First-principles data

Ag₂HgI₄ in I4̄, #82 by at 0 K, r2SCAN+rVV10 -> maximum clamped Pockels coefficient r^S 14.42 pm/V, constant-strain EO figure of merit n³r in the most favorable direction 173.1 pm/V, largest clamped electro-optic figure of merit n³r/ε with ε along the field 19.43 pm/V
TiVRu₂ in Fm3̄m, #225 by r2SCAN meta-GGA -> calculated energy gap 0.00 eV